Al(CH3)3* + TiCl4* → Al(CH3)3Cl* + TiCl3* on Al3Ti(110) (Al termination); r2SCAN+rVV10//rev-vdW-DF2 (remark: this method puts whole depositions too far uphill; may include the slab's own magnetism); ΔE_rxn (species adsorbed separately): 0.68 eV
bare (0001) surface of α-Al2O3, C atom (bonded to H and 2 C, and to Al of the surface) of intact adsorbed thiophene, coverage 0.73 per nm²; r2SCAN on r2SCAN+rVV10 geometries; ground-state partial charge on C from Bader analysis: -0.20 e; Q_Bader of C (final state, incl. core-hole charge): -1.36 e; Bader electrons gained by the adsorbate upon core-hole creation (overestimates the charge transfer): 0.11
β-molybdenum monoboride [Cmcm]; r²SCAN (remark: not checked against measurements); ballistic-limit conductance per cross-sectional area, current crossing the (111) plane: 1.04 ×10¹⁵ S/m²; ballistic conductance per area, mean over all planes: 1.03 ×10¹⁵ S/m²
the gas-phase dissociative ionization e⁻ + GeMeCl → GeMe⁺ + Cl + 2 e⁻; r2SCAN-D4//ωB97X-D3(BJ) (remark: not checked against measurements); thermodynamic threshold energy at 0 K: 11.31 eV
clean Co(0001), O atom (in OH; bonded to H, and to 3 Co of the surface; one of 2 alike) of reacted H2O2 (split into 2 × OH (on Co)), coverage 1.19 per nm²; PBEsol ΔSCF on r2SCAN+rVV10 geometries (remark: not checked against measurements; other products may be lower); O 1s core-level shift relative to O bonded to H and O in gas-phase H2O2 (adsorbate-free surface's work function added): -4.09 eV
the reaction Cu(acac)2* → Cu(CH3C(O)CHC(CH2)O)(acac)* + H* on Al-terminated θ-CuAl2(001) precovered with 5.5 C2H5 per nm², 1.83 nm² cell, acac: acetylacetonate; harmonic transition-state theory on RPBE//rev-vdW-DF2 (remark: the surface itself rearranges; the layer rearranges into a higher form than its reference, and a lower one may exist; may be too fast, as any rise to the separated fragments isn't counted); log10 of the reactive sticking probability at 300 °C, assuming no blocking by the layer: -53.0
α-cristobalite SiO2(101) surface with 4.9 single silanol groups per nm², gain peak (mostly the C-H stretch of CH bonded to two C) in the infrared difference spectrum (after less before, reacting groups only, field normal to the surface, 20 cm-1 line width) of the step O-H* + SiPh(OMe)3 → O-SiPh(OMe)2* + MeOH, 1.6 nm² cell; r2SCAN+rVV10 (remark: such values missed their lab check in r2SCAN+rVV10; the product may have lower forms); harm. freq.: 3173 cm^-1
wurtzite CoO(0001) with 5.7 bridging OH per nm² (a model of cobalt's native oxide), reaction O-H* + SiMe3(NMe2) → O-SiMe3* + HNMe2 (SiMe3(NMe2) = (dimethylamino)trimethylsilane), 1.40 nm² cell; r2SCAN+rVV10; d(Si–O) of the new bond in the product: 1.65 Å
isolated system of one neutral phosphorus atom and one neutral iridium atom, lowest electronic state found, relative to the separate atoms; scalar-relativistic r2SCAN (remark: not checked against measurements; lacks spin-orbit coupling, which matters here); interatomic potential at 0.9 Å: 197.4 eV; interatomic potential at 1 Å: 120.9 eV; interatomic potential at 1.1 Å: 73.52 eV; interatomic potential at 1.2 Å: 43.81 eV; interatomic potential at 1.3 Å: 24.80 eV; interatomic potential at 1.4 Å: 12.77 eV
C-type yttrium oxide, point defect Ni_Y, in its lowest form at each charge; HSE (remark: not checked against measurements); lowest eigenvalue of the elastic dipole tensor in charge state +1, with the Fermi level at the VBM (positive for lattice expansion): -19.1 eV; median eigenvalue of Pij for q = +1 and EF = Ev (positive = lattice expansion): -19.1 eV; largest principal value of the elastic dipole tensor in charge state +1 with the Fermi level at the VBM (positive for lattice expansion): -15.2 eV
fcc Ir [Fm-3m], interstitial B, in the lowest form on its migration path; r²SCAN (remark: the same calculation in PBEsol missed its lab check); relaxation volume ΔV_rel: 8.7 Å³
amorphous mixed oxide of indium, gallium and zinc in the atomic proportions 2:2:1, O atom (bonded to 2 In, 1 Ga and 1 Zn at 1.92 to 2.28 Å), defect-free, quenched sample 1; HSE06 on r2SCAN geometries (remark: such values missed their lab check; a learned potential made the glass); C_Q(¹⁷O): 3.75 MHz
gas-phase reaction P(NH2)3 → P(NH2)2 + NH2; CCSD(T)//PBE0-D3(BJ) (remark: not checked against measurements); bond dissociation energy at 298 K (as an enthalpy): 343.4 kJ mol⁻¹
amorphous mixed oxide of indium, gallium and zinc in the atomic proportions 5:1:6, O atom (bonded to 1 In, 1 Ga and 1 Zn; 3.40 Å from the defect) at an O vacancy (charge +2; the missing O was bonded to 2 In and 2 Zn; nearest metals In at 2.2 Å, Zn at 2.2 Å, Zn at 2.2 Å, In at 2.3 Å and Zn at 3.6 Å); HSE06 on r2SCAN geometries (remark: such values missed their lab check; a learned potential made the glass; includes a lasting rearrangement of the glass); C_Q(¹⁷O): 6.48 MHz
(Li, Hf)-codoped w-AlN with Li on 8.33% and Hf on 16.7% of cation sites, stress-free, one quasi-random Al36Hf8Li4N48 cell; r²SCAN; clamped static relative permittivity perpendicular to the c axis: 9.15; ε33^S (static): 11.67
adsorbed Al(CH3)3 on Ru(0001); rev-vdW-DF2 (remark: some starts fell apart, so it may be short-lived); nearest surface Ru distance from adsorbate Al: 2.53 Å; nearest surface Ru distance from adsorbate C: 2.49 Å; Al–C bond length in the adsorbate: 2.03 Å
gas-phase dissociation TeH(tBu) → TeH + tBu; r2SCAN-D4//ωB97X-D3(BJ) (remark: not checked against measurements); bond strength (BDE, 0 K): 1.74 eV
melt-quenched amorphous InGaZnO4 (quench rate 3 K/ps), O atom (bonded to 2 In and 2 Zn; 3.64 Å from the defect) at interstitial H (charge -1; as a hydroxyl; nearest metals Zn at 2.3 Å, Zn at 2.5 Å, In at 2.6 Å, In at 2.6 Å and Ga at 3.0 Å); r²SCAN (remark: such values missed their lab check; a learned potential made the glass; it may ionize in a larger cell; metals trap two of the electrons, and in HSE06 such forms are almost never as stable as charge +1); C_Q(¹⁷O): 1.69 MHz; quadrupolar asymmetry parameter ηQ: 0.51
H atom loss from gaseous SiHF2Cl to form SiF2Cl; B2GP-PLYP-D3(BJ)//ωB97X-D3(BJ) (remark: not checked against measurements); bond strength (BDE, 0 K): 4.05 eV
SiCl2F adsorbed on Si-terminated TaSi2(10-12); r2SCAN+rVV10//rev-vdW-DF2 (remark: the same calculation in rev-vdW-DF2 missed its lab check); ΔEf [HF(g)/SiH4(g)/HCl(g)/H2(g) reference]: -3.80 eV
bare c(4×4)β-reconstructed GaAs(001) surface, reaction H2O(g) → OH* + H* (dissociative adsorption) at the two atoms of one dimer (bare As and bare As), the dimer is the middle one of its block, 1.28 nm² cell; rev-vdW-DF2//r2SCAN+rVV10 (remark: r2SCAN+rVV10 missed its lab check on barriers); activation energy from the adsorbed state: 1.94 eV; TS energy vs. separated reactants: 1.71 eV; activation energy of the reverse reaction: 0.50 eV
a free-standing (001) film of 6 cation layers cut from monoclinic (P21/c) HfO2, 2×1 cell, bare, doped with 2 Y for Hf and 1 O vacancy per 53 Å² cell, dopants in the middle layers; r2SCAN+rVV10 (remark: not checked against measurements; the doped film is only metastable; the k-mesh can miss a band edge); IE (higher-E_vac face): 7.41 eV; ionisation energy on the lower-vacuum-level side: 7.26 eV; electron affinity χ on the side with the higher vacuum level: 3.56 eV; electron affinity of the surface with the lower vacuum level: 3.41 eV; calculated bandgap energy (counting any surface states): 3.9 eV
HfCp(NMe2)3 adsorbed on bare rutile SnO2(110), coverage 0.78 per nm², reacted: split into HfC9H17N2 (on O) and C2H6N (on Sn), 1 Hf-N bond opened; r2SCAN+rVV10 (remark: not checked against measurements; depends on the slab's thickness; other products may be lower); ΔE_ads, reactive, from the gas phase (exothermic < 0): -3.19 eV
amorphous mixed oxide of indium, gallium and zinc in the atomic proportions 1:3:2, In atom (neighbours O at 2.10, 2.12, 2.14, 2.16, 2.20 and 2.48 Å; nearest metal Ga at 2.93 Å; 4.51 Å from the defect) at an O vacancy (charge +1; the missing O was bonded to 1 Ga and 3 Zn; nearest metals Zn at 1.4 Å, Ga at 1.6 Å, Ga at 3.2 Å, Zn at 3.2 Å and Ga at 3.6 Å); HSE06 on r2SCAN geometries (remark: not checked against measurements; a learned potential made the glass; this method's Ga and In couplings were 30 to 70% too small in two measured radicals; the isotropic part lacks core polarization; this form is never the stable one in HSE06); ¹¹⁵In Fermi contact hyperfine coupling: 14.5 MHz; ¹¹⁵In hyperfine interaction along the principal axis of weakest coupling: 14.0 MHz; ¹¹⁵In hyperfine coupling tensor principal component (intermediate in magnitude): 14.2 MHz; principal ¹¹⁵In hyperfine coupling constant of greatest magnitude: 15.4 MHz